Calculated properties

Zr₄IrCu₃ intermetallic in P4/mmm by MACE-MPA-0 (machine-learned potential) => lowest optical-branch frequency at the BZ center (negative for an imaginary mode) -46.38 cm^-1
Ba2FeNbO6 in Amm2 by SevenNet-0 (machine-learned potential) => lowest optical-branch frequency at the BZ center (negative for an imaginary mode) 87.81 cm^-1
1T-SnSe₂ in P3̄m1, pressure: 8 GPa by PET-OMat-S+D3(BJ) (machine-learned potential) => lowest optical-branch frequency at the BZ center (negative for an imaginary mode) 159.9 cm^-1
ordered W₀.₅Mo₀.₅O₃ in Amm2, -2% isotropic strain within the (001) plane by r2SCAN meta-GGA => lowest optical-branch frequency at the BZ center (negative for an imaginary mode) 77.51 cm^-1